Calculated properties

A surface Mo atom (bonded to H, O and 10 Mo; 1.1 Å below the adsorbate-free surface's top heavy atom) beside intact adsorbed SiH3(NiPr2) on Mo(110), with half a layer of O in threefold hollows (2×1) (coverage 0.89 per nm²) was studied in r²SCAN on r²SCAN+rVV10 geometries (remark: at best metastable, as a reacted form is lower), where its atoms-in-molecules (AIM) charge on Mo in the ground state equals 0.43 e and its Bader atomic charge q(Mo) in the core-hole final state, hole charge counted equals -0.01 e. A Mo atom (bonded to 2 O and 2 Cl, and to F of the surface) of intact adsorbed MoO2Cl2 on fluorinated monoclinic HfO2(-111), with 18.3 F per nm² (coverage 0.76 per nm²) was studied in r²SCAN on r²SCAN+rVV10 geometries (remark: the surface is metastable, as it has a lower form; a bond of the surface opens), where its atoms-in-molecules (AIM) charge on Mo in the ground state equals 2.51 e. Mo on Cu's site in Cu (space group Fm-3m) was studied in r2SCAN meta-GGA, where its QTAIM atomic charge q(Mo) equals 0.59 e, its local magnetic moment on Mo equals 0.0 Bohr magnetons, its relaxation volume equals 5.7 Å^3 and its minimum Mo-Cu distance equals 2.57 Å. molybdenum in place of an tungsten atom in amorphous Ru46W28N26 (mean over sites) was studied in r2SCAN meta-GGA (remark: a learned potential made the glass), where its electrons lost by Mo according to Bader charge analysis equals 1.22 e, its Mo Bader volume equals 12.8 Å^3, its Mo magnetic moment equals 0.0 Bohr magnetons and its nearest-neighbor distance of Mo equals 2.02 Å. Mo adatom on free-standing graphene with a 21.8° tilt grain boundary of pentagon-heptagon pairs (where it lands) was studied in r²SCAN+rVV10, where its electrons lost by Mo according to Bader charge analysis equals 0.55 e and its minimum Mo–C distance equals 2.28 Å. one Mo atom on free-standing monolayer 1H-MoS2 with O in place of both S atoms of one column (where it lands) was studied in r²SCAN+rVV10, where its electrons lost by Mo according to Bader charge analysis equals 1.07 e, its atomic moment of molybdenum by Hirshfeld analysis equals 3.00 Bohr magnetons, its total magnetization equals 4 Bohr magnetons, its minimum Mo–O distance equals 1.92 Å, its minimum Mo–S distance equals 2.48 Å and its smallest Mo···Mo distance equals 2.70 Å. C at the S position in molybdenite (molybdenum(IV) sulfide) (space group P63/mmc, #194) (2H polytype, at the measured lattice, charge 0, atom: Mo with 1 C at 2.02 Å and 5 S at 2.41 to 2.44 Å, 2.0 Å from the defect) was studied in r2SCAN meta-GGA, where its QTAIM atomic charge of Mo in the ground state equals 1.32 e and its change in Mo Bader charge relative to the perfect crystal equals 0.06 e. A Mo atom (in ClMoO2; bonded to 2 O and Cl, and to As of the surface) of the adsorbed product of the step MoO2Cl2 → MoO2Cl* + Cl* on GaAs(110) (clean surface) (coverage 0.74 per nm²) was studied in r²SCAN on r²SCAN+rVV10 geometries (remark: the product may have lower forms; less sure, as electrons probably drifted into a level that the hole pulls down), where its Bader atomic charge q(Mo) in the core-hole final state, hole charge counted equals 1.67 e and its ΔN_Bader of the adsorbate (core-hole state minus ground state, overestimates charge transfer) equals 0.98.